1. germanium (100) surface, initially bare with p(2×2) buckled dimers, with 12.5 × 10¹⁴ I atoms/cm² adsorbed, removal of one surface atom as GeI4(g), periodic surface cell, 1.28 nm² in area: rev-vdW-DF2//r2SCAN+rVV10 (remark: not checked against measurements; a lower structure may exist; a rebuilt layer, which a real surface needn't reach; an upper bound) removal energy at the easiest site found, with any ligands taken from the surface 1.94 eV
2. H* on Si-terminated CoSi2(111) with Co preadsorbed at a coverage of 5.4 nm⁻², slab area 1.12 × 10⁻¹⁴ cm² per cell: optB88-vdW//rev-vdW-DF2 (remark: the same calculation in rev-vdW-DF2 missed its lab check on clean surfaces) formation energy relative to H2(g) -0.18 eV, change in E_ads with respect to the pristine surface (positive = less strongly bound) 0.13 eV
3. HfO2 (No. 29), carbon-on-oxygen substitution (C_O), O site surrounded by 4 Hf atoms averaging 2.18 Å away, m_tot(q = -1) = 1 μB, m_tot(q = -2) = 0 μB: hybrid DFT (HSE06) offset ΔQ of the potential energy curve minima for charge states -1 and -2 3.02 amu^½ Å, maximum atomic displacement between charge states -1 and -2 0.11 Å
4. amorphous Ga-Zn oxide (Ga:Zn = 2:1), Ga atom (neighbours O at 1.83, 1.86 and 1.87 Å; H at 1.57 Å; nearest metal Ga at 2.98 Å; 1.57 Å from the defect) at an O vacancy holding one H (charge -1; as H on metal; the missing O was bonded to 2 Ga and 1 Zn; nearest metals Ga at 1.7 Å, Zn at 2.0 Å, Ga at 2.5 Å, Zn at 3.0 Å and Ga at 3.1 Å): LAK on r2SCAN geometries (remark: such values missed their lab check; a learned potential made the glass; metals trap two of the electrons) C_Q(⁷¹Ga) 15.7 MHz, EFG asymmetry parameter η 0.63